## hcp silver (space group P6_3/mmc), substitutional iron, 1 out of 36
HSE06 hybrid DFT results
remark: doubtful
net spin moment of the cell: 3.712 μB

## Sc4C3 (space group I-43d), substitutional manganese on the scandium site, 1 out of 16
r2SCAN meta-GGA results
lattice constant a: 7.180 Å
mean distance from the doped site to its 3 nearest neighbours: 2.001 Å
change in volume per atom: -1.054 %

## tricopper silicide (space group P6_3/mmc), (0001) facet, 8.1 Å thick layer
DFT (PBEsol) results
density of states within about 0.2 eV of the Fermi level: 0.274 states/eV per atom

## half-Heusler TiPtGe (space group F-43m), substitutional tellurium on the germanium site, 25% Te-doped
DFT-LDA results
remark: doubtful: the moment doesn't fit the electron count, so bands are partly filled on this k-mesh
net spin moment of the cell: 1.343 μB
largest spin moment on one atom: 0.317 μB

## TaFeTe2 (space group P3m1), isolated sheet, 2-layer stack
TASK results
net magnetic moment: 0.25 μB per atom

## Ag3PSe4 (space group Pmn21), (100) surface, 7.8 Å film
HLE17 results
ionization potential: 6.79 eV

## Mn6CoNiP8 (space group Cm)
DFT (PBEsol) results
density of states within about 0.4 eV of the Fermi level: 0.640 states/eV per atom
energy of mixing from Mn3NiP4 and Mn3CoP4 in the Pm structure: -2.712 meV/atom

## Cr2WMoC4 (space group Pmm2), Mn substituting for Cr (site 2 of 2), 1 in 8
DFT (PBEsol) results
density of states within about 0.4 eV of the Fermi level: 0.284 states/eV per atom

## Ni3InAl2 (space group P4/mmm), (1 1 0) facet, 6.2 Å thick layer
r2SCAN meta-GGA results
surface energy: 1.47 J/m²

## Au6Zn8Ga (space group R-3), (0001) facet, 10.7 Å thick layer
DFT (PBEsol) results
density of states within about 0.2 eV of the Fermi level: 0.358 states/eV per atom

## IrNi5Zn4 (space group P4/mmm), (1 1 0) facet, 7.4 Å thick layer
TM results
remark: doubtful: it includes the strain energy of another functional's geometry
surface energy: 2.42 J/m²

## InGaAl2N4 (space group I-4)
mBJ results
calculated widest gap near the Fermi level: 3.118 eV
calculated gap between filled and empty levels: 3.118 eV

## LaPdZnGa2 (space group I-4m2), (1 0 0) facet, 4.3 Å thick layer
HSE12s results
remark: doubtful: it includes the strain energy of another functional's geometry
surface energy: 1.18 J/m²

## CoSi4 (space group I4/mmm), substitutional nickel on the cobalt site, 1 out of 5
AM05 results
remark: doubtful: it includes the strain energy of another functional's geometry
substitution energy: 0.80 eV

## CsSnBi (space group P63mc), (11-20) surface, 9.2 Å film
r2SCAN meta-GGA results
mean distance to the nearest neighbour: 3.249 Å
distance between the film's outermost nuclei: 8.217 Å
shortest distance between two atoms: 2.819 Å

## ordered ScTa0.5Nb0.5Ge, thin film exposing the (001) face, approx. thickness 15 Å, Ti instead of the outermost Sc
PBEsol+SOC results
work function: 3.71 eV

## Mo2Ru3Co3 (space group P-6m2), neutral vacant cobalt site, 24-atom simulation cell
r2SCAN meta-GGA results
mean outward shift of the defect site's first shell of neighbours: 0.005 Å
largest shift of a host atom: 0.089 Å

## CuAuSn (space group I4/mmm), substitutional gallium on the gold site, 1 out of 10
r2SCAN meta-GGA results
density of states within about 0.4 eV of the Fermi level: 0.298 states/eV per atom

## ordered Zr0.75Ti0.25Se3 (space group Cm)
rev-vdW-DF2 results
volume: 23.3 Å³ per atom

## Y8As4PSe3 (space group R-3m), neutral Se-on-As antisite (site 2 of 2), 32-atom cell, from the pure elements
r²SCAN+D3(BJ)-ATM results
formation energy: -0.35 eV

## SrMgGe (space group Pnma), (1 0 0) facet, 7.8 Å thick layer
r2SCAN meta-GGA results
surface energy: 1.02 J/m²

## cadmium iodide, substitutional zinc on the cadmium site in a sheet, 1 out of 16
r2SCAN meta-GGA results
ionization potential: 6.69 eV

## O1-nickel dioxide, substitutional zinc on the nickel site, 5.56% Zn-doped
SCAN+rVV10 results
calculated widest gap near the Fermi level: 0.633 eV
calculated gap between filled and empty levels: 0.497 eV

## TaWN2 (space group P3m1), (11-20) facet, 7.5 Å thick layer
DFT (PBEsol) results
ionization potential: 3.73 eV

## Ti5Ta (space group P2/m)
r2SCAN meta-GGA results
density of states within about 0.4 eV of the Fermi level: 1.477 states/eV per atom

## Sc5GeSe5 (space group P-1), neutral vacant selenium site (site 1 of 3), 33-atom cell, μ_i = μ_i(pure element)
r2SCAN meta-GGA results
formation energy: 4.40 eV

## Ba4Cu4Co2O4SeS3 (space group Amm2)
HSE06 hybrid DFT results
remark: doubtful: it includes the strain energy of another functional's geometry
energy of mixing from Ba2Cu2CoO2S2 and Ba2Cu2CoO2Se2 in the I4/mmm structure: 2.111 meV/atom

## Bi5SbS4Te5 (space group P3m1)
r²SCAN+D3(BJ) results
formation energy: -0.31 eV per atom

## RhPtNiGa (space group F-43m), (1 1 0) facet, 8.4 Å thick layer
HSE06 hybrid DFT results
remark: doubtful
work function: 4.71 eV

## TaNb2Ge6 (space group C222), (0 0 1) facet, 13.5 Å thick layer
r2SCAN meta-GGA results
density of states within about 0.2 eV of the Fermi level: 0.620 states/eV per atom

## BaPd6Si4 (space group P-6m2), substitutional gallium on the silicon site (8-fold site), 1 out of 12
optB88-vdW results
density of states within about 0.4 eV of the Fermi level: 0.408 states/eV per atom

## TaNi4P2 (space group P4_2/mnm)
r2SCAN meta-GGA results
volume: 11.5 Å³ per atom